First-principles data

Calculations on the third transition state in the aqueous cleavage of the B-N bond of B(NH2)(OH)-NHB(NH2)2 (a cluster model of boron nitride) by H3PO4 (3 further explicit waters, etchant at 1 mol/L, associative path; at this point: B-N breaks) with B3LYP-D4/C-PCM yield a boron–nitrogen separation along the bond to the leaving group of 2.461 Å and a magnitude of the imaginary vibrational frequency of 142 1/cm.

With B3LYP-D4/C-PCM, we obtain for the first intermediate in the aqueous cleavage of the B-N bond of B(NH2)2-NHB(NH2)2 (a cluster model of boron nitride) by water (3 further explicit waters, in pure water, associative path; at this point: adduct) a boron–nitrogen separation along the bond to the leaving group of 1.509 Å, an internuclear separation R(B–O) of the new bond of 1.480 Å and a new bond–leaving group bond angle of 114 deg.

Calculations on the reactant complex of the gas-phase ligand exchange Ru(Me-amd)2(CO)2 + BCl3 → Ru(Me-amd)Cl(CO)2 + BCl2N(C(CH3)(NCH3))(CH3) (singlet; Me-amd: N,N'-dimethylacetamidinate) with ωB97X-D3(BJ) yield a B-N bond distance (bond that forms during the reaction) of 1.58 Å and a Mayer bond order of the B–N bond formed in the reaction of 0.83.